Simulation summary

At the ωB97M-V//ωB97X-D3(BJ) level, the reaction InBr$_3$(CO)(g) → InBr$_2$(CO)(g) + Br(g) (remark: not checked against measurements) shows a bond dissociation energy D_0 of 3.23 eV.
At the ωB97M-V//ωB97X-D3(BJ) level, the gas-phase dissociation IrCl2(NH2) → IrCl2 + NH2 (remark: not checked against measurements) shows a bond dissociation energy D_0 of 2.53 eV.
According to r2SCAN-D4//ωB97X-D3(BJ), the gas-phase dissociation W(O)Me → WO + CH3 (remark: not checked against measurements; a ground state's spin is unsure) has a bond dissociation energy D_0 of 3.00 eV.
At the ωB97M-V//ωB97X-D3(BJ) level, the reaction C$_5$F$_{12}$(g) → CF$_3$CFCF$_2$CF$_2$CF$_3$(g) + F(g) (parent molecule: perfluoropentane) (remark: not checked against measurements) shows a bond dissociation energy D_0 of 4.91 eV.
According to r2SCAN-D4//ωB97X-D3(BJ), the gas-phase dissociation RuOF3 → RuF3 + O (remark: not checked against measurements) has a bond dissociation energy D_0 of 4.46 eV.
At the r2SCAN-D4//ωB97X-D3(BJ) level, the reaction MnOF$_2$(g) → MnF$_2$(g) + O(g) (remark: not checked against measurements; the double hybrid and the other functionals disagree) shows a bond dissociation energy D_0 of 3.52 eV.
According to B2GP-PLYP-D3(BJ)//ωB97X-D3(BJ), the gas-phase dissociation TeO2(OH) → TeO(OH) + O (remark: not checked against measurements) has a bond dissociation energy D_0 of 2.40 eV.
According to B2GP-PLYP-D3(BJ)//ωB97X-D3(BJ), the gas-phase dissociation Sn(OtBu) → Sn + OtBu (remark: not checked against measurements; an atom's spin-orbit lowering may be too small) has a bond dissociation energy D_0 of 3.35 eV.
According to PBE0-D3(BJ)//ωB97X-D3(BJ), the reaction Ru(CO)$_4$(NH$_3$)(g) → Ru(CO)$_4$(g) + NH$_3$(g) (remark: not checked against measurements) has a bond dissociation energy D_0 of 0.91 eV.
According to CCSD(T)//ωB97X-D3(BJ), the reaction CHF$_2$CN(g) → CF$_2$CN(g) + H(g) (parent molecule: difluoroacetonitrile) (remark: not checked against measurements) has a bond dissociation energy D_0 of 4.16 eV.
According to r2SCAN-D4//ωB97X-D3(BJ), the reaction ZnCl(O$_2$CH)(g) → Zn(O$_2$CH)(g) + Cl(g) (remark: not checked against measurements) has a bond dissociation energy D_0 of 4.35 eV.
At the B2GP-PLYP-D3(BJ)//ωB97X-D3(BJ) level, the gas-phase dissociation NiCp(allyl) → Ni(allyl) + Cp (remark: not checked against measurements) shows a bond dissociation energy D_0 of 4.33 eV.
According to B2GP-PLYP-D3(BJ)//ωB97X-D3(BJ), the gas-phase dissociation YCl2(NEtMe) → YCl(NEtMe) + Cl (remark: not checked against measurements) has a bond dissociation energy D_0 of 5.36 eV.
At the CCSD(T)//ωB97X-D3(BJ) level, the reaction LaH$_3$(g) → LaH$_2$(g) + H(g) (remark: not checked against measurements) shows a bond dissociation energy D_0 of 2.90 eV.
According to PBE0-D3(BJ)//ωB97X-D3(BJ), the gas-phase dissociation GeMeCl → GeMe + Cl (remark: not checked against measurements) has a bond dissociation energy D_0 of 4.16 eV.
At the PBE0-D3(BJ)//ωB97X-D3(BJ) level, the gas-phase dissociation CHF=CF → CHF + CF (parent molecule: 1,2-difluorovinyl radical) (remark: not checked against measurements) shows a bond dissociation energy D_0 of 4.84 eV.
According to B2GP-PLYP-D3(BJ)//ωB97X-D3(BJ), the gas-phase dissociation BH2(OMe) → BH2 + OCH3 (remark: not checked against measurements) has a bond dissociation energy D_0 of 5.96 eV.
According to ωB97M-V//ωB97X-D3(BJ), the reaction SnH(NH$_2$)$_3$(g) → SnH(NH$_2$)$_2$(g) + NH$_2$(g) (remark: not checked against measurements) has a bond dissociation energy D_0 of 3.16 eV.
According to r2SCAN-D4//ωB97X-D3(BJ), the gas-phase dissociation GaMeCl2 → GaCl2 + CH3 (remark: not checked against measurements) has a bond dissociation energy D_0 of 2.96 eV.
According to CCSD(T)//ωB97X-D3(BJ), the gas-phase dissociation AlMe2(OEt) → AlMe2 + OEt (remark: not checked against measurements; a structure keeps a stray imaginary mode) has a bond dissociation energy D_0 of 5.08 eV.
According to ωB97M-V//ωB97X-D3(BJ), the gas-phase dissociation Hhfac → CF3C(O)CHC(CF2)OH + F (parent molecule: hexafluoroacetylacetone (enol)) (remark: not checked against measurements) has a bond dissociation energy D_0 of 4.82 eV.
According to PBE0-D3(BJ)//ωB97X-D3(BJ), the gas-phase dissociation MoCl5(OMe2) → MoCl4(OMe2) + Cl (remark: not checked against measurements) has a bond dissociation energy D_0 of 1.79 eV.
According to ωB97M-V//ωB97X-D3(BJ), the gas-phase dissociation SeH(tBu) → Se(tBu) + H (remark: not checked against measurements) has a bond dissociation energy D_0 of 3.19 eV.
At the ωB97M-V//ωB97X-D3(BJ) level, the gas-phase dissociation GeCl(OEt) → GeCl + OEt (remark: not checked against measurements; a structure keeps a stray imaginary mode) shows a bond dissociation energy D_0 of 3.86 eV.
According to ωB97M-V//ωB97X-D3(BJ), the gas-phase dissociation Se(NMe2)(OH) → Se(OH) + NMe2 (remark: not checked against measurements) has a bond dissociation energy D_0 of 2.21 eV.
According to r2SCAN-D4//ωB97X-D3(BJ), the reaction CF$_3$CF=CHF(g) → CHFCFCF$_2$(g) + F(g) (parent molecule: (Z)-1,2,3,3,3-pentafluoropropene) (remark: not checked against measurements) has a bond dissociation energy D_0 of 4.81 eV.
According to PBE0-D3(BJ)//ωB97X-D3(BJ), the reaction SiHBrI(g) → SiBrI(g) + H(g) (remark: not checked against measurements) has a bond dissociation energy D_0 of 2.12 eV.
According to PBE0-D3(BJ)//ωB97X-D3(BJ), the reaction CHF$_2$CF$_2$CH$_2$F(g) → CHF$_2$CF$_2$CH$_2$(g) + F(g) (parent molecule: 1,1,2,2,3-pentafluoropropane) (remark: not checked against measurements) has a bond dissociation energy D_0 of 4.55 eV.
At the ωB97M-V//ωB97X-D3(BJ) level, the gas-phase dissociation W(C6H6)2 → W(C6H6) + C6H6 (remark: not checked against measurements; a ground state's spin is unsure) shows a bond dissociation energy D_0 of 4.10 eV.
At the ωB97M-V//ωB97X-D3(BJ) level, the reaction ZnHCl(g) → ZnH(g) + Cl(g) (remark: not checked against measurements) shows a bond dissociation energy D_0 of 4.65 eV.
At the PBE0-D3(BJ)//ωB97X-D3(BJ) level, the reaction SnClBr$_2$(g) → SnBr$_2$(g) + Cl(g) (remark: not checked against measurements) shows a bond dissociation energy D_0 of 2.01 eV.
At the CCSD(T)//ωB97X-D3(BJ) level, the reaction SiCl$_3$(OSiH$_3$)(g) → SiCl$_2$(OSiH$_3$)(g) + Cl(g) (remark: not checked against measurements) shows a bond dissociation energy D_0 of 4.83 eV.